orthorhombic CuBaAsS3 (Pbam) was studied in r2SCAN shifted to the HSE06 gap, where its calculated onset above band gap equals 0.27 eV, its onset of direct absorption at 10 per μm equals 3.13 eV, its direct absorption at 589 nm equals 0.00 per μm and its efficiency of an ideal solar cell 0.5 μm thick by direct absorption equals 11.9 %.
Within r2SCAN+U+rVV10, K2Cu2MnBr6 (C2/m) is found to have an electron density of states mass of 0.42 m_e, an effective density of conduction states at 300 K of 6.9e+18 per cm³, a distance to the next conduction band of its spin of 0.79 eV, a hole mass of 2.5 m_e, a hole density of states mass of 4.2 m_e and an effective density of valence states at 300 K of 2.2e+20 per cm³.
Within r2SCAN, Sc2AsSe (R3m) is found to have a volume of 20.8 Å³/atom.
tetragonal Zn2PdRh (P4/mmm) was studied in r2SCAN, where its formation energy equals -0.56 eV/atom.